Simulation summary

DFT-r2SCAN run on W atom replacing Si at the coincident-lattice interface between tetragonal WSi2(110) and the Si-terminated (111) face of 3C-SiC, Γ = 1/0.71 nm⁻² (antisite atoms), 4:9 surface-cell registry, azimuthal rotation 0.2°, SiC strained -1.7% and -2.5% (remark: not checked against measurements; an idealized interface, with no sites tried inside the SiC; includes a transfer of charge that parted faces wouldn't have) finished: free-surface segregation energy from a substitutional site in bulk WSi2 (negative if bound) (antisite atom on the SiC fracture surface) = -0.41 eV